Simulation summary

substitutional N on the Si sublattice with added H, close to the interface of SiO2 on Si(001) (model 3), distance from interface 1 into the amorphous SiO2: 0.8 Å by TASK (remark: one site in one model; shallow levels aren't counted) → charge state stable for all Fermi levels in the Si band gap 0.00 e
the aqueous equilibrium [CrO2(OH)2] + C3H4O4 ⇌ [CrO2(C3H3O4)(OH)] + H2O, ligand, in any protonation state: malonate by r2SCAN-D4/SMD//B3LYP-D4 with no outer waters (remark: not checked against measurements, and ωB97M-V/SMD's mean absolute error on binding constants is 9.3 log units) → common logarithm of the reaction equilibrium constant at 25 °C -4.7